Relaxed structures from a DFT study of Pd on Nb's site at the 1/2⟨111⟩ edge dislocation in Nb (Im-3m)

They can include metastable forms and reference structures, such as a clean host or a free molecule. Learned potentials proposed many of the starting structures, and made any amorphous part.

The defect in the dipole's cell (Nb413Pd), relaxed in PBEsol with the first 233 atoms held:
414
Lattice="32.6508 0 0 0.5205 27.8185 -2.6723 0 0 8.0168" pbc="T T T"
Nb 3.41 17.716 -1.375
Nb 6.192 17.789 -1.361
Nb 11.954 26.943 -1.353
Nb 9.033 27.004 -1.351
Nb 8.995 17.804 -1.336
Nb 3.279 22.367 -1.34
Nb 6.155 22.422 -1.344
Nb 9.017 22.437 -1.348
Nb 32.827 26.71 -1.335
Nb 3.171 26.859 -1.346
Nb 6.121 26.969 -1.348
Nb 3.302 5.685 -0.053
Nb 6.39 5.885 -0.086
Nb 30.233 0.993 -0.014
Nb 0.581 1.146 -0.026
Nb 15.481 1.141 0.003
Nb 3.584 1.307 -0.032
Nb 12.477 1.31 0.004
Nb 6.557 1.438 -0.029
Nb 9.505 1.443 -0.002
Nb 21.5 5.403 -0.008
Nb 24.36 5.384 -0.013
Nb 27.224 5.407 -0.016
Nb 18.624 5.462 0.002
Nb 30.104 5.469 -0.021
Nb 0.351 5.561 -0.037
Nb 15.724 5.557 0.021
Nb 12.765 5.692 0.037
Nb 29.946 10.129 0.016
Nb 32.67 10.267 0.012
Nb 2.693 10.448 0
Nb 13.425 10.468 -0.014
Nb 5.356 10.669 -0.003
Nb 10.761 10.688 -0.009
Nb 8.059 10.792 -0.005
Nb 2.559 15.285 -0.034
Nb 5.293 15.411 -0.029
Nb 10.831 15.423 0.014
Nb 8.061 15.461 -0.008
Nb 2.405 20.04 -0.023
Nb 5.227 20.105 -0.019
Nb 8.063 20.132 -0.009
Nb 10.899 20.116 -0.001
Nb 2.25 24.59 0.007
Nb 5.172 24.683 -0.001
Nb 8.065 24.728 -0.011
Nb 10.952 24.707 -0.021
Nb 9.659 5.895 0.06
Nb 4.67 8.166 1.25
Nb 7.227 8.385 1.241
Nb 20.5 3.145 1.339
Nb 23.394 3.094 1.328
Nb 26.281 3.11 1.319
Nb 17.57 3.249 1.349
Nb 29.187 3.184 1.31
Nb 32.135 3.3 1.299
Nb 2.482 3.455 1.286
Nb 5.515 3.633 1.29
Nb 8.533 3.694 1.328
Nb 20.587 7.726 1.312
Nb 23.418 7.691 1.316
Nb 26.255 7.699 1.328
Nb 29.085 7.746 1.334
Nb 17.778 7.8 1.318
Nb 31.895 7.833 1.331
Nb 15.009 7.916 1.344
Nb 2.006 7.959 1.305
Nb 1.711 12.812 1.332
Nb 4.395 12.996 1.317
Nb 12.624 12.958 1.338
Nb 7.131 13.103 1.322
Nb 9.905 13.091 1.343
Nb 1.579 17.634 1.296
Nb 4.333 17.747 1.3
Nb 7.125 17.8 1.319
Nb 9.928 17.796 1.343
Nb 1.353 22.313 1.34
Nb 4.239 22.39 1.33
Nb 7.11 22.431 1.327
Nb 9.97 22.432 1.323
Nb 1.178 26.762 1.334
Nb 4.16 26.903 1.324
Nb 12.938 26.906 1.319
Nb 7.095 26.991 1.324
Nb 10.002 26.994 1.32
Nb 14.587 3.4 1.363
Nb 11.556 3.588 1.361
Nb 12.324 8.103 1.392
Nb 9.76 8.363 1.449
Nb 1.583 1.199 2.643
Nb 4.579 1.356 2.639
Nb 7.54 1.46 2.65
Nb 31.067 5.497 2.647
Nb 1.327 5.598 2.631
Nb 4.307 5.744 2.611
Nb 7.445 5.911 2.619
Nb 0.761 15.171 2.644
Nb 3.465 15.334 2.638
Nb 6.213 15.436 2.649
Nb 3.344 20.066 2.65
Nb 11.918 24.685 2.648
Nb 31.23 1.042 2.654
Nb 13.477 1.254 2.675
Nb 10.491 1.409 2.674
Nb 19.585 5.438 2.669
Nb 22.454 5.392 2.662
Nb 25.314 5.388 2.658
Nb 28.182 5.424 2.655
Nb 16.697 5.521 2.687
Nb 13.761 5.641 2.702
Nb 10.708 5.841 2.738
Nb 30.86 10.171 2.688
Nb 0.913 10.322 2.68
Nb 14.311 10.4 2.653
Nb 3.578 10.52 2.668
Nb 11.655 10.622 2.663
Nb 6.257 10.727 2.669
Nb 8.96 10.781 2.669
Nb 11.748 15.392 2.689
Nb 8.987 15.458 2.673
Nb 6.172 20.118 2.656
Nb 9.008 20.131 2.667
Nb 32.925 24.504 2.688
Nb 3.228 24.626 2.676
Nb 6.139 24.705 2.668
Nb 9.026 24.729 2.659
Nb 5.519 8.267 3.889
Nb 21.468 3.121 4.008
Nb 24.356 3.092 3.997
Nb 27.246 3.13 3.988
Nb 18.552 3.208 4.018
Nb 30.165 3.218 3.98
Nb 0.478 3.348 3.967
Nb 15.587 3.345 4.031
Nb 3.492 3.516 3.958
Nb 12.568 3.525 4.036
Nb 6.523 3.672 3.973
Nb 9.539 3.677 4.014
Nb 21.529 7.71 3.985
Nb 24.364 7.689 3.992
Nb 27.2 7.711 4.003
Nb 18.711 7.77 3.987
Nb 30.025 7.771 4.008
Nb 0.172 7.871 3.996
Nb 15.926 7.873 4.006
Nb 2.905 8.016 3.965
Nb 13.208 8.029 4.043
Nb 8.07 8.384 3.988
Nb 32.579 12.689 4.011
Nb 2.602 12.876 4
Nb 5.299 13.046 3.986
Nb 8.057 13.111 4.001
Nb 10.819 13.059 4.019
Nb 2.492 17.678 3.969
Nb 5.261 17.772 3.977
Nb 8.06 17.805 4
Nb 10.86 17.782 4.021
Nb 2.317 22.342 4.008
Nb 5.198 22.408 4.001
Nb 8.063 22.436 3.999
Nb 10.923 22.423 3.994
Nb 31.825 26.657 4.012
Nb 2.176 26.812 4.002
Nb 5.144 26.94 3.997
Nb 13.928 26.86 3.991
Nb 8.065 27.003 3.995
Nb 10.976 26.972 3.992
Nb 10.613 8.295 4.126
Nb 29.24 0.946 5.333
Nb 32.231 1.093 5.322
Nb 14.479 1.197 5.348
Nb 2.585 1.254 5.315
Nb 5.571 1.402 5.312
Nb 11.483 1.362 5.349
Nb 8.523 1.462 5.334
Nb 20.543 5.418 5.339
Nb 23.407 5.386 5.333
Nb 26.268 5.395 5.329
Nb 29.142 5.445 5.326
Nb 32.032 5.528 5.313
Nb 2.31 5.639 5.299
Nb 5.342 5.82 5.266
Nb 15.199 10.337 5.321
Nb 1.804 10.383 5.349
Nb 12.541 10.544 5.335
Nb 4.464 10.599 5.34
Nb 9.86 10.743 5.339
Nb 7.158 10.771 5.339
Nb 1.658 15.23 5.313
Nb 4.376 15.377 5.312
Nb 7.136 15.454 5.328
Nb 1.47 20.009 5.324
Nb 4.285 20.088 5.324
Nb 7.117 20.128 5.332
Nb 9.954 20.126 5.343
Nb 4.203 24.656 5.346
Nb 7.102 24.72 5.337
Nb 9.988 24.722 5.328
Nb 17.661 5.49 5.352
Nb 14.746 5.596 5.37
Nb 11.752 5.76 5.393
Nb 8.58 5.912 5.356
Nb 31.768 10.217 5.36
Nb 9.91 15.445 5.353
Nb 1.266 24.55 5.356
Nb 31.147 3.257 6.648
Nb 1.477 3.4 6.634
Nb 4.504 3.579 6.631
Nb 3.794 8.084 6.621
Nb 6.368 8.347 6.551
Nb 22.432 3.104 6.676
Nb 25.318 3.097 6.667
Nb 19.529 3.174 6.687
Nb 28.215 3.155 6.657
Nb 16.581 3.294 6.699
Nb 13.58 3.459 6.709
Nb 10.547 3.64 6.699
Nb 7.53 3.692 6.659
Nb 19.647 7.746 6.658
Nb 22.473 7.699 6.658
Nb 25.31 7.691 6.669
Nb 28.143 7.726 6.677
Nb 16.848 7.834 6.669
Nb 30.961 7.8 6.679
Nb 1.093 7.912 6.66
Nb 14.101 7.968 6.701
Nb 8.903 8.386 6.742
Nb 0.82 12.751 6.68
Nb 3.497 12.938 6.667
Nb 11.725 13.014 6.689
Nb 6.211 13.083 6.66
Nb 8.982 13.107 6.681
Nb 11.458 8.194 6.768
Nb 22.569 17.084 -1.361
Nb 25.261 17.082 -1.36
Nb 27.955 17.235 -1.359
Nb 19.892 17.286 -1.355
Nb 30.622 17.425 -1.369
Nb 0.667 17.586 -1.376
Nb 23.927 21.875 -1.359
Nb 20.72 22.029 -1.4
Nb 17.684 22.233 -1.379
Nb 11.88 22.415 -1.352
Nb 14.758 22.351 -1.363
Nb 20.939 26.442 -1.351
Nb 17.945 26.634 -1.36
Nb 14.935 26.808 -1.355
Nb 17.228 17.498 -1.338
Nb 14.537 17.655 -1.32
Nb 11.785 17.761 -1.319
Nb 27.131 22.01 -1.298
Nb 30.131 22.165 -1.318
Nb 33.043 22.277 -1.329
Nb 23.887 26.347 -1.329
Nb 26.837 26.418 -1.316
Nb 29.826 26.56 -1.324
Nb 21.772 19.501 -0.16
Nb 21.437 0.848 0.003
Nb 24.343 0.813 -0.001
Nb 27.266 0.874 -0.007
Nb 18.49 0.97 0.001
Nb 21.578 10.046 -0.04
Nb 24.375 10.021 -0.021
Nb 27.174 10.044 0.002
Nb 18.809 10.135 -0.044
Nb 16.092 10.277 -0.031
Nb 24.4 14.703 -0.039
Nb 21.629 14.779 -0.04
Nb 27.136 14.784 -0.016
Nb 18.911 14.926 -0.028
Nb 29.831 14.939 -0.021
Nb 16.249 15.13 -0.002
Nb 32.511 15.116 -0.027
Nb 13.562 15.301 0.014
Nb 19.209 19.794 -0.048
Nb 29.52 19.795 0.007
Nb 32.259 19.93 -0.015
Nb 16.49 19.966 -0.024
Nb 13.711 20.066 0.001
Nb 22.888 24.101 -0.009
Nb 25.914 24.138 0.02
Nb 19.867 24.281 -0.04
Nb 28.942 24.305 0.03
Nb 16.844 24.486 -0.045
Nb 31.941 24.462 0.02
Nb 13.869 24.632 -0.032
Nb 24.301 19.436 0.09
Nb 26.87 19.583 0.079
Nb 20.696 12.443 1.287
Nb 23.456 12.372 1.304
Nb 26.229 12.389 1.326
Nb 28.974 12.481 1.339
Nb 17.976 12.582 1.298
Nb 31.68 12.634 1.339
Nb 15.298 12.766 1.316
Nb 23.461 17.038 1.301
Nb 26.156 17.134 1.308
Nb 20.759 17.201 1.311
Nb 28.847 17.305 1.309
Nb 18.117 17.434 1.331
Nb 31.516 17.483 1.301
Nb 15.432 17.607 1.345
Nb 21.77 21.897 1.278
Nb 18.666 22.184 1.28
Nb 15.718 22.324 1.298
Nb 12.834 22.398 1.316
Nb 21.928 26.389 1.325
Nb 18.952 26.561 1.317
Nb 30.83 26.612 1.345
Nb 15.938 26.75 1.317
Nb 12.704 17.734 1.355
Nb 25.113 21.931 1.361
Nb 28.166 22.083 1.367
Nb 31.103 22.206 1.353
Nb 24.864 26.352 1.352
Nb 27.83 26.463 1.354
Nb 22.508 10.034 2.637
Nb 19.728 10.101 2.627
Nb 16.99 10.227 2.634
Nb 22.543 14.749 2.63
Nb 25.305 14.736 2.648
Nb 19.821 14.885 2.638
Nb 30.723 14.998 2.648
Pd 22.608 19.34 2.572
Nb 20.041 19.723 2.585
Nb 17.387 19.924 2.643
Nb 20.895 24.188 2.629
Nb 17.846 24.424 2.628
Nb 14.851 24.591 2.638
Nb 22.409 0.823 2.675
Nb 25.312 0.823 2.669
Nb 19.481 0.919 2.676
Nb 28.249 0.908 2.666
Nb 16.492 1.079 2.677
Nb 25.308 10.023 2.66
Nb 28.101 10.071 2.68
Nb 28.034 14.834 2.655
Nb 17.139 15.069 2.663
Nb 14.461 15.249 2.683
Nb 27.742 19.672 2.711
Nb 30.41 19.844 2.672
Nb 0.535 19.97 2.653
Nb 14.647 20.039 2.67
Nb 11.838 20.105 2.673
Nb 23.894 24.091 2.681
Nb 26.924 24.195 2.704
Nb 29.946 24.363 2.704
Nb 25.165 19.484 2.76
Nb 22.825 21.88 3.928
Nb 19.667 22.115 3.936
Nb 21.613 12.412 3.961
Nb 24.38 12.369 3.984
Nb 27.148 12.411 4.002
Nb 18.88 12.533 3.962
Nb 29.881 12.527 4.012
Nb 16.191 12.705 3.981
Nb 13.517 12.895 4.002
Nb 21.676 17.144 3.985
Nb 24.391 17.052 3.976
Nb 27.062 17.176 3.977
Nb 19.008 17.37 3.991
Nb 29.733 17.363 3.98
Nb 32.416 17.537 3.97
Nb 16.33 17.556 4.014
Nb 13.624 17.698 4.028
Nb 29.144 22.126 4.041
Nb 32.076 22.24 4.021
Nb 16.69 22.286 3.971
Nb 13.796 22.378 3.986
Nb 22.906 26.363 4.005
Nb 25.847 26.379 4.029
Nb 19.95 26.501 3.991
Nb 28.824 26.508 4.024
Nb 16.942 26.693 3.986
Nb 26.098 21.946 4.06
Nb 20.943 19.629 5.171
Nb 23.375 0.812 5.344
Nb 26.286 0.845 5.338
Nb 20.461 0.877 5.349
Nb 17.494 1.02 5.347
Nb 23.44 10.022 5.315
Nb 26.242 10.03 5.34
Nb 20.648 10.071 5.301
Nb 17.895 10.177 5.303
Nb 23.456 14.734 5.31
Nb 26.231 14.743 5.33
Nb 20.712 14.808 5.314
Nb 28.934 14.883 5.325
Nb 18.028 15.004 5.327
Nb 31.617 15.055 5.318
Nb 15.355 15.189 5.348
Nb 23.499 19.417 5.305
Nb 18.31 19.862 5.295
Nb 31.338 19.888 5.335
Nb 15.567 20.007 5.339
Nb 12.776 20.089 5.347
Nb 21.894 24.153 5.32
Nb 18.861 24.351 5.305
Nb 15.847 24.542 5.306
Nb 12.891 24.662 5.317
Nb 29.025 10.097 5.356
Nb 12.655 15.351 5.361
Nb 26.032 19.501 5.431
Nb 28.627 19.73 5.375
Nb 24.898 24.114 5.352
Nb 27.93 24.243 5.377
Nb 30.947 24.41 5.371
Nb 22.532 12.387 6.639
Nb 19.782 12.48 6.632
Nb 17.081 12.642 6.647
Nb 25.306 12.37 6.664
Nb 28.064 12.441 6.679
Nb 30.783 12.577 6.685
Nb 14.408 12.829 6.666

The defect in the dipole's cell (Nb413Pd), relaxed in PBEsol with the first 234 atoms held:
414
Lattice="32.6508 0 0 0.5205 27.8185 -2.6723 0 0 8.0168" pbc="T T T"
Nb 3.41 17.716 -1.375
Nb 6.192 17.789 -1.361
Nb 11.879 22.409 -1.353
Nb 14.924 26.809 -1.356
Nb 11.954 26.943 -1.353
Nb 9.033 27.004 -1.351
Nb 8.995 17.804 -1.336
Nb 11.789 17.762 -1.32
Nb 3.279 22.367 -1.34
Nb 6.155 22.422 -1.344
Nb 9.017 22.437 -1.348
Nb 32.827 26.71 -1.335
Nb 3.171 26.859 -1.346
Nb 6.121 26.969 -1.348
Nb 3.302 5.685 -0.053
Nb 6.39 5.885 -0.086
Nb 30.233 0.993 -0.014
Nb 0.581 1.146 -0.026
Nb 15.481 1.141 0.003
Nb 3.584 1.307 -0.032
Nb 12.477 1.31 0.004
Nb 6.557 1.438 -0.029
Nb 9.505 1.443 -0.002
Nb 21.5 5.403 -0.008
Nb 24.36 5.384 -0.013
Nb 27.224 5.407 -0.016
Nb 18.624 5.462 0.002
Nb 30.104 5.469 -0.021
Nb 0.351 5.561 -0.037
Nb 15.724 5.557 0.021
Nb 12.765 5.692 0.037
Nb 16.091 10.279 -0.03
Nb 32.67 10.267 0.012
Nb 2.693 10.448 0
Nb 13.425 10.468 -0.014
Nb 5.356 10.669 -0.003
Nb 10.761 10.688 -0.009
Nb 8.059 10.792 -0.005
Nb 2.559 15.285 -0.034
Nb 5.293 15.411 -0.029
Nb 10.831 15.423 0.014
Nb 8.061 15.461 -0.008
Nb 2.405 20.04 -0.023
Nb 5.227 20.105 -0.019
Nb 8.063 20.132 -0.009
Nb 10.899 20.116 -0.001
Nb 2.25 24.59 0.007
Nb 5.172 24.683 -0.001
Nb 8.065 24.728 -0.011
Nb 10.952 24.707 -0.021
Nb 9.659 5.895 0.06
Nb 4.67 8.166 1.25
Nb 7.227 8.385 1.241
Nb 20.5 3.145 1.339
Nb 23.394 3.094 1.328
Nb 26.281 3.11 1.319
Nb 17.57 3.249 1.349
Nb 29.187 3.184 1.31
Nb 32.135 3.3 1.299
Nb 2.482 3.455 1.286
Nb 5.515 3.633 1.29
Nb 8.533 3.694 1.328
Nb 20.587 7.726 1.312
Nb 23.418 7.691 1.316
Nb 26.255 7.699 1.328
Nb 29.085 7.746 1.334
Nb 17.778 7.8 1.318
Nb 31.895 7.833 1.331
Nb 15.009 7.916 1.344
Nb 2.006 7.959 1.305
Nb 1.711 12.812 1.332
Nb 4.395 12.996 1.317
Nb 12.624 12.958 1.338
Nb 7.131 13.103 1.322
Nb 9.905 13.091 1.343
Nb 4.333 17.747 1.3
Nb 7.125 17.8 1.319
Nb 9.928 17.796 1.343
Nb 4.239 22.39 1.33
Nb 7.11 22.431 1.327
Nb 9.97 22.432 1.323
Nb 1.178 26.762 1.334
Nb 4.16 26.903 1.324
Nb 12.938 26.906 1.319
Nb 7.095 26.991 1.324
Nb 10.002 26.994 1.32
Nb 14.587 3.4 1.363
Nb 11.556 3.588 1.361
Nb 12.324 8.103 1.392
Nb 9.76 8.363 1.449
Nb 1.583 1.199 2.643
Nb 4.579 1.356 2.639
Nb 7.54 1.46 2.65
Nb 31.067 5.497 2.647
Nb 1.327 5.598 2.631
Nb 4.307 5.744 2.611
Nb 7.445 5.911 2.619
Nb 3.465 15.334 2.638
Nb 6.213 15.436 2.649
Nb 3.344 20.066 2.65
Nb 11.918 24.685 2.648
Nb 31.23 1.042 2.654
Nb 16.484 1.085 2.673
Nb 13.477 1.254 2.675
Nb 10.491 1.409 2.674
Nb 19.585 5.438 2.669
Nb 22.454 5.392 2.662
Nb 25.314 5.388 2.658
Nb 28.182 5.424 2.655
Nb 16.697 5.521 2.687
Nb 13.761 5.641 2.702
Nb 10.708 5.841 2.738
Nb 30.86 10.171 2.688
Nb 0.913 10.322 2.68
Nb 14.311 10.4 2.653
Nb 3.578 10.52 2.668
Nb 11.655 10.622 2.663
Nb 6.257 10.727 2.669
Nb 8.96 10.781 2.669
Nb 11.748 15.392 2.689
Nb 8.987 15.458 2.673
Nb 6.172 20.118 2.656
Nb 9.008 20.131 2.667
Nb 11.842 20.102 2.672
Nb 3.228 24.626 2.676
Nb 6.139 24.705 2.668
Nb 9.026 24.729 2.659
Nb 5.519 8.267 3.889
Nb 21.468 3.121 4.008
Nb 24.356 3.092 3.997
Nb 27.246 3.13 3.988
Nb 18.552 3.208 4.018
Nb 30.165 3.218 3.98
Nb 0.478 3.348 3.967
Nb 15.587 3.345 4.031
Nb 3.492 3.516 3.958
Nb 12.568 3.525 4.036
Nb 6.523 3.672 3.973
Nb 9.539 3.677 4.014
Nb 21.529 7.71 3.985
Nb 24.364 7.689 3.992
Nb 27.2 7.711 4.003
Nb 18.711 7.77 3.987
Nb 30.025 7.771 4.008
Nb 0.172 7.871 3.996
Nb 15.926 7.873 4.006
Nb 2.905 8.016 3.965
Nb 13.208 8.029 4.043
Nb 8.07 8.384 3.988
Nb 2.602 12.876 4
Nb 13.518 12.897 4.004
Nb 5.299 13.046 3.986
Nb 8.057 13.111 4.001
Nb 10.819 13.059 4.019
Nb 2.492 17.678 3.969
Nb 5.261 17.772 3.977
Nb 8.06 17.805 4
Nb 10.86 17.782 4.021
Nb 2.317 22.342 4.008
Nb 5.198 22.408 4.001
Nb 8.063 22.436 3.999
Nb 10.923 22.423 3.994
Nb 2.176 26.812 4.002
Nb 5.144 26.94 3.997
Nb 13.928 26.86 3.991
Nb 8.065 27.003 3.995
Nb 10.976 26.972 3.992
Nb 10.613 8.295 4.126
Nb 29.24 0.946 5.333
Nb 32.231 1.093 5.322
Nb 14.479 1.197 5.348
Nb 2.585 1.254 5.315
Nb 5.571 1.402 5.312
Nb 11.483 1.362 5.349
Nb 8.523 1.462 5.334
Nb 20.543 5.418 5.339
Nb 23.407 5.386 5.333
Nb 26.268 5.395 5.329
Nb 29.142 5.445 5.326
Nb 32.032 5.528 5.313
Nb 2.31 5.639 5.299
Nb 5.342 5.82 5.266
Nb 15.199 10.337 5.321
Nb 1.804 10.383 5.349
Nb 12.541 10.544 5.335
Nb 4.464 10.599 5.34
Nb 9.86 10.743 5.339
Nb 7.158 10.771 5.339
Nb 1.658 15.23 5.313
Nb 4.376 15.377 5.312
Nb 7.136 15.454 5.328
Nb 4.285 20.088 5.324
Nb 7.117 20.128 5.332
Nb 9.954 20.126 5.343
Nb 4.203 24.656 5.346
Nb 7.102 24.72 5.337
Nb 9.988 24.722 5.328
Nb 12.888 24.658 5.317
Nb 17.661 5.49 5.352
Nb 14.746 5.596 5.37
Nb 11.752 5.76 5.393
Nb 8.58 5.912 5.356
Nb 31.768 10.217 5.36
Nb 9.91 15.445 5.353
Nb 12.66 15.353 5.362
Nb 1.266 24.55 5.356
Nb 31.147 3.257 6.648
Nb 1.477 3.4 6.634
Nb 4.504 3.579 6.631
Nb 3.794 8.084 6.621
Nb 6.368 8.347 6.551
Nb 22.432 3.104 6.676
Nb 25.318 3.097 6.667
Nb 19.529 3.174 6.687
Nb 28.215 3.155 6.657
Nb 16.581 3.294 6.699
Nb 13.58 3.459 6.709
Nb 10.547 3.64 6.699
Nb 7.53 3.692 6.659
Nb 19.647 7.746 6.658
Nb 22.473 7.699 6.658
Nb 25.31 7.691 6.669
Nb 28.143 7.726 6.677
Nb 16.848 7.834 6.669
Nb 30.961 7.8 6.679
Nb 1.093 7.912 6.66
Nb 14.101 7.968 6.701
Nb 8.903 8.386 6.742
Nb 0.82 12.751 6.68
Nb 3.497 12.938 6.667
Nb 11.725 13.014 6.689
Nb 6.211 13.083 6.66
Nb 8.982 13.107 6.681
Nb 11.458 8.194 6.768
Nb 25.296 17.065 -1.365
Nb 27.956 17.237 -1.368
Nb 30.627 17.424 -1.369
Nb 0.669 17.587 -1.377
Nb 23.859 21.848 -1.385
Nb 20.653 22.062 -1.407
Nb 17.658 22.246 -1.375
Nb 14.756 22.348 -1.362
Nb 20.942 26.452 -1.356
Nb 17.94 26.639 -1.36
Nb 22.578 17.086 -1.349
Nb 19.902 17.306 -1.349
Nb 17.231 17.503 -1.331
Nb 14.541 17.656 -1.318
Nb 27.121 22.005 -1.298
Nb 30.131 22.171 -1.311
Nb 33.045 22.276 -1.33
Nb 23.888 26.342 -1.338
Nb 26.832 26.406 -1.319
Nb 29.821 26.555 -1.326
Nb 21.813 19.547 -0.184
Nb 19.216 19.807 -0.054
Nb 21.441 0.846 0.001
Nb 24.345 0.809 -0.006
Nb 27.264 0.87 -0.01
Nb 18.489 0.97 -0.001
Nb 21.575 10.048 -0.039
Nb 24.373 10.017 -0.02
Nb 27.172 10.045 0.002
Nb 18.807 10.135 -0.042
Nb 29.945 10.132 0.013
Nb 24.378 14.723 -0.023
Nb 21.618 14.762 -0.024
Nb 27.142 14.775 -0.011
Nb 18.923 14.945 -0.017
Nb 29.83 14.939 -0.023
Nb 16.252 15.131 0.001
Nb 32.51 15.114 -0.029
Nb 13.563 15.304 0.016
Nb 24.351 19.412 0.026
Nb 29.526 19.792 0.014
Nb 32.261 19.93 -0.019
Nb 16.493 19.968 -0.008
Nb 13.714 20.063 0.002
Nb 22.891 24.114 -0.02
Nb 25.899 24.131 0.012
Nb 19.86 24.291 -0.04
Nb 28.933 24.296 0.03
Nb 16.834 24.493 -0.042
Nb 31.941 24.461 0.021
Nb 13.865 24.629 -0.03
Nb 26.89 19.572 0.06
Nb 20.692 12.44 1.291
Nb 23.454 12.372 1.306
Nb 26.228 12.383 1.33
Nb 28.975 12.48 1.338
Nb 17.977 12.586 1.301
Nb 31.681 12.633 1.338
Nb 15.299 12.767 1.317
Nb 23.472 17.05 1.316
Nb 26.166 17.119 1.31
Nb 20.786 17.221 1.325
Nb 28.846 17.302 1.309
Nb 18.125 17.44 1.335
Nb 31.517 17.482 1.299
Nb 1.576 17.634 1.295
Nb 21.736 21.96 1.267
Nb 18.659 22.188 1.295
Nb 31.109 22.207 1.348
Nb 1.357 22.31 1.337
Nb 15.719 22.317 1.306
Nb 12.836 22.395 1.318
Nb 24.869 26.345 1.344
Nb 21.927 26.397 1.319
Nb 18.943 26.578 1.311
Nb 30.827 26.609 1.345
Nb 15.931 26.755 1.314
Nb 15.447 17.609 1.352
Nb 12.71 17.733 1.355
Nb 25.005 21.88 1.353
Nb 28.14 22.068 1.358
Nb 27.828 26.457 1.353
Nb 22.65 19.443 2.536
Nb 22.508 10.03 2.639
Nb 19.726 10.099 2.629
Nb 16.99 10.226 2.637
Nb 22.543 14.747 2.64
Nb 25.318 14.708 2.643
Nb 19.809 14.871 2.644
Nb 30.724 14.997 2.648
Nb 0.755 15.175 2.642
Nb 20.109 19.731 2.618
Nb 17.413 19.921 2.645
Nb 20.868 24.223 2.634
Nb 17.835 24.433 2.624
Nb 14.846 24.592 2.638
Nb 22.412 0.824 2.671
Nb 25.314 0.82 2.666
Nb 19.48 0.924 2.671
Nb 28.249 0.907 2.663
Nb 25.309 10.023 2.661
Nb 28.103 10.066 2.68
Nb 28.04 14.829 2.655
Nb 17.144 15.071 2.669
Nb 14.464 15.249 2.683
Nb 27.746 19.663 2.721
Nb 30.429 19.85 2.666
Nb 0.537 19.97 2.651
Nb 14.647 20.035 2.673
Nb 23.885 24.086 2.666
Nb 26.911 24.173 2.692
Nb 29.943 24.357 2.699
Nb 32.933 24.509 2.687
Nb 25.174 19.449 2.806
Nb 21.611 12.411 3.965
Nb 24.379 12.366 3.988
Nb 27.147 12.411 4.007
Nb 18.877 12.532 3.971
Nb 29.88 12.527 4.012
Nb 16.189 12.706 3.985
Nb 32.574 12.694 4.009
Nb 24.369 17.032 3.978
Nb 21.657 17.14 3.993
Nb 27.061 17.183 3.98
Nb 19.013 17.374 4.006
Nb 29.739 17.369 3.976
Nb 32.414 17.536 3.969
Nb 16.339 17.557 4.016
Nb 13.625 17.698 4.027
Nb 22.808 21.852 3.964
Nb 26.127 21.96 4.045
Nb 19.649 22.136 3.953
Nb 29.157 22.131 4.03
Nb 32.077 22.245 4.019
Nb 16.685 22.285 3.966
Nb 13.793 22.373 3.986
Nb 22.911 26.357 3.996
Nb 25.846 26.369 4.023
Nb 19.949 26.509 3.985
Nb 28.823 26.506 4.022
Nb 16.937 26.696 3.987
Nb 31.83 26.663 4.014
Nb 20.938 19.656 5.244
Nb 23.38 0.81 5.342
Nb 26.287 0.841 5.338
Nb 20.464 0.881 5.345
Nb 17.49 1.025 5.346
Nb 23.44 10.023 5.318
Nb 26.241 10.031 5.341
Nb 20.649 10.072 5.302
Nb 17.895 10.181 5.304
Nb 23.461 14.728 5.315
Nb 20.722 14.833 5.312
Nb 26.221 14.754 5.33
Nb 28.933 14.885 5.325
Nb 18.034 15.011 5.335
Nb 31.615 15.057 5.318
Pd 23.493 19.286 5.292
Nb 18.307 19.876 5.312
Nb 31.33 19.891 5.333
Nb 1.469 20.005 5.322
Nb 15.58 20.003 5.34
Nb 12.779 20.085 5.345
Nb 21.892 24.141 5.304
Nb 18.841 24.37 5.298
Nb 15.834 24.547 5.306
Nb 29.024 10.1 5.356
Nb 15.361 15.193 5.352
Nb 26.044 19.526 5.435
Nb 28.636 19.741 5.363
Nb 24.887 24.087 5.358
Nb 27.925 24.239 5.374
Nb 30.946 24.414 5.37
Nb 22.531 12.387 6.643
Nb 19.784 12.487 6.636
Nb 25.303 12.373 6.668
Nb 28.063 12.441 6.68
Nb 17.084 12.646 6.651
Nb 30.783 12.578 6.683
Nb 14.409 12.832 6.668
